Sc4PdHg (P4/mmm); SevenNet-l3i5 (machine-learned potential) (remark: without LO-TO splitting); top zone-centre optical mode 183 1/cm